Formula & Symmetry & System & Theory & Result \\
\hline
Hf$_{2}$MnSe$_{6}$Tl$_{2}$ & C2/m & T/K = 300 & r2SCAN+rVV10 & κ$_{ph}$ 0.76 W/(m·K); κ$_{lat}$ without phonon-isotope scattering 0.77 W/(m·K); polycrystalline lattice thermal conductivity (100 nm grain size) 0.62 W/(m·K); thermal diffusivity α (lattice only) 0.51 mm²/s; isochoric heat capacity Cv 1.49 MJ/(m³ K); anharmonic phonon linewidth as a percentage of phonon frequency (weighted by heat capacity) 4.2 \\
La$_{3}$Rb$_{4}$S$_{8}$Y & R$\bar{3}$m & T/K = 300 & r2SCAN+rVV10 & κ$_{ph}$ 2.8 W/(m·K); κ$_{lat}$ without phonon-isotope scattering 2.8 W/(m·K); polycrystalline lattice thermal conductivity (100 nm grain size) 1.9 W/(m·K); thermal diffusivity α (lattice only) 2.1 mm²/s; isochoric heat capacity Cv 1.33 MJ/(m³ K); anharmonic phonon linewidth as a percentage of phonon frequency (weighted by heat capacity) 2.0 \\
CuGa$_{4}$InTe$_{8}$ & P$\bar{4}$2m & T/K = 300 & r2SCAN+rVV10 & κ$_{ph}$ 4.4 W/(m·K); κ$_{lat}$ without phonon-isotope scattering 4.4 W/(m·K); polycrystalline lattice thermal conductivity (100 nm grain size) 2.6 W/(m·K); thermal diffusivity α (lattice only) 3.3 mm²/s; isochoric heat capacity Cv 1.31 MJ/(m³ K); anharmonic phonon linewidth as a percentage of phonon frequency (weighted by heat capacity) 1.4 \\
Ba2MnO4 & I4/mmm & at 300 K & r2SCAN+U & κ$_{ph}$ 5.9 W/(m·K); κ$_{lat}$ without phonon-isotope scattering 5.9 W/(m·K); polycrystalline lattice thermal conductivity (100 nm grain size) 4.4 W/(m·K); thermal diffusivity α (lattice only) 2.5 mm²/s; isochoric heat capacity Cv 2.38 MJ/(m³ K); anharmonic phonon linewidth as a percentage of phonon frequency (weighted by heat capacity) 3.2 \\
Ca$_{2}$Li$_{4}$MgN$_{6}$Si$_{2}$ & C2/m & T/K = 600 & r2SCAN & κ$_{L}$,a 4.1 W/(m·K); lattice contribution to the b-axis thermal conductivity 3.6 W/(m·K); c-axis lattice thermal conductivity 4.2 W/(m·K) \\
scandium orthoniobate (ScNbO$_{4}$) & C2/m & T/K = 600 & r2SCAN & κ$_{ph}$ 4.8 W/(m·K); κ$_{lat}$ without phonon-isotope scattering 4.8 W/(m·K); polycrystalline lattice thermal conductivity (100 nm grain size) 3.8 W/(m·K); thermal diffusivity α (lattice only) 1.7 mm²/s; isochoric heat capacity Cv 2.78 MJ/(m³ K); anharmonic phonon linewidth as a percentage of phonon frequency (weighted by heat capacity) 4.9 \\
lanthanum oxide iodide (LaOI) & P4/nmm & T/K = 300 & r2SCAN+rVV10 & κ$_{ph}$ 6.0 W/(m·K); κ$_{lat}$ without phonon-isotope scattering 6.0 W/(m·K); polycrystalline lattice thermal conductivity (100 nm grain size) 4.2 W/(m·K); thermal diffusivity α (lattice only) 4.2 mm²/s; isochoric heat capacity Cv 1.43 MJ/(m³ K); anharmonic phonon linewidth as a percentage of phonon frequency (weighted by heat capacity) 1.5 \\
BiCdISe$_{2}$ & C2/m & T/K = 300 & r2SCAN+rVV10 & κ$_{L}$,a 0.57 W/(m·K); lattice contribution to the b-axis thermal conductivity 0.95 W/(m·K); c-axis lattice thermal conductivity 0.52 W/(m·K) \\
Ba$_{5}$CaTe$_{6}$ & C2/m & T/K = 300 & r2SCAN+rVV10 & κ$_{ph}$ 3.5 W/(m·K); κ$_{lat}$ without phonon-isotope scattering 3.5 W/(m·K); polycrystalline lattice thermal conductivity (100 nm grain size) 2.4 W/(m·K); thermal diffusivity α (lattice only) 3.5 mm²/s; isochoric heat capacity Cv 0.99 MJ/(m³ K); anharmonic phonon linewidth as a percentage of phonon frequency (weighted by heat capacity) 1.5 \\
HfLaO$_{6}$Sb & P$\bar{3}$1c & T/K = 600 & r2SCAN & κ$_{ph}$ 3.0 W/(m·K); κ$_{lat}$ without phonon-isotope scattering 3.0 W/(m·K); polycrystalline lattice thermal conductivity (100 nm grain size) 2.4 W/(m·K); thermal diffusivity α (lattice only) 1.1 mm²/s; isochoric heat capacity Cv 2.67 MJ/(m³ K); anharmonic phonon linewidth as a percentage of phonon frequency (weighted by heat capacity) 3.1 \\
Ba2CuSi2O7 & P-421m & at 300 K & r2SCAN & κ$_{ph}$ 1.8 W/(m·K); κ$_{lat}$ without phonon-isotope scattering 1.8 W/(m·K); polycrystalline lattice thermal conductivity (100 nm grain size) 1.4 W/(m·K); thermal diffusivity α (lattice only) 0.92 mm²/s; isochoric heat capacity Cv 1.98 MJ/(m³ K); anharmonic phonon linewidth as a percentage of phonon frequency (weighted by heat capacity) 4.0 \\
ordered Ca$_{2}$Ge$_{0.5}$Si$_{0.5}$ & R$\bar{3}$m & T/K = 300 & r2SCAN & κ$_{ph}$ 5.2 W/(m·K); κ$_{lat}$ without phonon-isotope scattering 5.3 W/(m·K); polycrystalline lattice thermal conductivity (100 nm grain size) 3.7 W/(m·K); thermal diffusivity α (lattice only) 4.0 mm²/s; isochoric heat capacity Cv 1.28 MJ/(m³ K); anharmonic phonon linewidth as a percentage of phonon frequency (weighted by heat capacity) 1.9 \\